Calculated properties

At the HSE06 hybrid DFT level, a chromium atom occupying a tungsten lattice site in tungsten diarsenide (space group C2/m) (1 in 12) shows a D(E) averaged from about 0.4 eV below to about 0.4 eV above EF of 0.247 states/eV per atom, an electron spin polarization in an energy window around EF of -3.67 %, a cell spin magnetic moment of 2.762 Bohr magnetons and a largest on-site spin moment of 2.996 Bohr magnetons.
According to PET-OMat-S (machine-learned potential), ScNiGa (space group Imma) has a volume per atom of 15.4 Å3/atom.
According to HSE06+D3, a 2D sheet of GeAsSe (space group C2/m) (3 layers) has a calculated electronic band gap of 1.24 eV.
According to DFT (PBEsol), a niobium atom occupying a uranium lattice site in UGeTe (space group I4/mmm) (10% Nb) has a lattice parameter a of 4.037 Å, a lattice constant c of 16.89 Å, a ⟨d⟩ from the doped site to its 9 NNs of 2.905 Å and a volumetric strain based on volume per atom of -1.519 %.
At the DFT-LDA level, neutral antisite strontium on the zinc sublattice in Sr2Zn2Sb2O (space group P63/mmc) (42-atom cell) shows a calculated largest Eg near the Fermi energy of 0.611 eV and a calculated energy of the lowest unoccupied state relative to the highest occupied state of 0.611 eV.
At the HSE06 hybrid DFT level, the NaPoSe2(101) surface (space group I41/amd) (10.7 Å film) shows a calculated electronic band gap of 0.00 eV.
At the HSE06+D3(BJ) level, a neutral missing platinum atom (site 2 of 5) in ordered PtSe1.4Te0.6 (space group P3m1) (45-atom cell) shows a D(E) averaged from about 0.4 eV below to about 0.4 eV above EF of 0.181 states/eV per atom.
According to DFT (PBEsol), W2CoPt (space group I4/mmm) (remark: without LO-TO splitting) has a highest-frequency Γ mode without LO–TO splitting of 232 1/cm.
At the GAM level, a neutral V vacancy (site 3 of 7) in V13Pd3 (space group Amm2) (32-atom cell, Pd-rich) (remark: doubtful: it includes the strain energy of another functional's geometry) shows an energy of formation of 3.65 eV.
According to r2SCAN meta-GGA, Cs2InCl5 (space group I4mm) has a lattice parameter a of 7.717 Å, a lattice constant c of 9.783 Å, a density ρ of 3.180 g/cc, a ⟨dNN⟩ of 2.746 Å and a mean Cl NN distance of 2.467 Å.
At the DFT-LDA level, a 2D sheet of SnSSe (space group C2/c) (3 layers) shows an ionization potential of 6.48 eV.
At the MACE-MPA-0 (machine-learned potential) level, WPt12 (space group Im-3) (remark: without LO-TO splitting) shows a highest-frequency Γ mode without LO–TO splitting of 176 1/cm.
According to r2SCAN+D4, AsSb2P3 (space group Cm) has a calculated electronic band gap of 0.28 eV.
At the r2SCAN meta-GGA level, Ge substituting for N (6-fold site) in wurtsalt ZnZrN2 (space group P3m1) (1 in 18) shows a cell spin magnetic moment of 1 Bohr magnetons and a largest on-site spin moment of 0.257 Bohr magnetons.
According to vdW-DF2, Co2FeNi (space group Pmm2) has a D(E) averaged from about 0.4 eV below to about 0.4 eV above EF of 1.035 states/eV per atom, an electron spin polarization in an energy window around EF of -48.71 % and a largest on-site spin moment of 2.437 Bohr magnetons.
According to r2SCAN meta-GGA, ZrOsAs (space group P-62m) has a formation energy from the elements of -0.73 eV/atom.
At the vdW-DF3-opt2 level, the YGeS(100) surface (space group I4/mmm) (3.7 Å film) shows a vacuum work function of 4.64 eV.
According to HSE06 hybrid DFT, Ti2TaMoPt4Al8 (space group Fmm2) has a D(E) averaged from about 0.4 eV below to about 0.4 eV above EF of 0.481 states/eV per atom.
According to DFT (PBEsol), the TaNi6Cu5(001) surface (space group P2/m) (6.1 Å film) has a surface energy γ of 1.92 J m⁻².
According to DFT (PBEsol), a tantalum atom occupying a titanium lattice site (site 1 of 3) in Ti10Ga6C (space group P-31m) (5% Ta) has a D(E) averaged from about 0.4 eV below to about 0.4 eV above EF of 0.886 states/eV per atom.
According to HSE06 hybrid DFT, La2NiTiO6 (space group P21/c) has a magnetization M of 0.20 μB/atom.
At the PET-OMat-S+D3(BJ) (machine-learned potential) level, a neutral missing calcium atom in portlandite CaH2O2 (45-atom cell, from the pure elements) shows an energy of formation of 10.04 eV.
According to DFT (PBEsol), a (10-11) film of Co2PtNi2 (about 9 Å thick (on the ordered crystal's own axes)) has a lattice parameter a of 2.566 Å, a b lattice parameter of 20.49 Å, a ⟨dNN⟩ of 2.403 Å and a distance between the outermost atomic planes of 7.858 Å.
According to HSE06 hybrid DFT, a sulfur atom occupying a carbon lattice site (next to 6 Ti) in Ti3NbC2N2 (space group R3m) (1 in 8) has a substitution energy E_sub of 0.34 eV.